DFT results

We ran HSE06 on r2SCAN geometries on an O atom (bonded to 1 In and 2 Ga; 2.78 Å from the defect) at an O vacancy (charge +2; the missing O was bonded to 1 In, 1 Ga and 1 Zn; nearest metals Ga at 1.7 Å, Zn at 2.4 Å, In at 2.9 Å, Zn at 3.1 Å and In at 3.6 Å) in amorphous InGaZnO4 (cooled at 270 K/ps) (remark: such values missed their lab check; a learned potential made the glass; the structure isn't a minimum in HSE06) and found that its quadrupole coupling C_Q of ¹⁷O is 4.87 MHz.
We ran HSE06 on r2SCAN geometries on an O atom (bonded to 1 In and 2 Ga at 1.85 to 2.16 Å) in amorphous phase of In-Ga-Zn-O with 2:2:1 cation stoichiometry (defect-free, quenched sample 1) (remark: such values missed their lab check; a learned potential made the glass) and found that its quadrupole coupling C_Q of ¹⁷O is 5.76 MHz.